First-principles data

- LiMnV(PO₄)₃ (space group P1̄): r²SCAN+U formation energy -2.4 eV per atom
- Zr₃AuAl₃Ge₂ (space group P6̄2m): r2SCAN formation energy -0.6 eV per atom